{"compound": "thermal ALD of iridium on (100)-oriented iridium by sequential exposure to Ir(C2H4)2(acetylacetonate) and NH3", "system": "doses: 10 Pa for 2 s then 100 Pa for 10 s, with 5 s purges, acac: acetylacetonate", "method": "a mean-field microkinetic model on RPBE//rev-vdW-DF2 (worse than guessing on published processes)", "remark": "this model missed its lab check; the precursor already loosens a ligand as it lands; the model has no sink for the precursor's carbon, so any that stays limits growth; saturation is unsure, as dense layers rebuild the surface; no growth of Ir; that may be false, as this functional puts deposition too far uphill", "net per-cycle Ir growth at 400 °C [atoms/nm²]": 0.033}